Computed values

## 4H-SiC (P6<sub>3</sub>mc), complex of O on the C site and Sc on the Si site, 4H polytype, charge 0, spin 1/2, on the hexagonal site of C and the quasi-cubic site of Si, about C1 symmetry, nucleus: C with 4 Si at 1.86 to 1.89 Å, 1.86 Å from the atom with the most spin, the higher in isotropic coupling's size of 2 such
DD-PBE0 on HSE06 geometries results
isotropic ¹³C hyperfine coupling a: 21.4 MHz
axial ¹³C hyperfine coupling b (A∥ = a + 2b): 5.31 MHz
net spin on the atom (in its Voronoi cell): 0.057 electrons

## cubic diamond (C), complex of Mg at a substitutional site and a C vacancy, charge -3, spin 1/2, about Ci symmetry, nucleus: C with 4 C at 1.53 to 1.55 Å, 4.45 Å from the atom with the most spin, mean of 2 alike
r2SCAN on HSE06 geometries results
remark: in a test radical the isotropic part was over 25% off the all-electron value
isotropic ¹³C hyperfine coupling a: 9.95 MHz
axial ¹³C hyperfine coupling b (A∥ = a + 2b): 1.47 MHz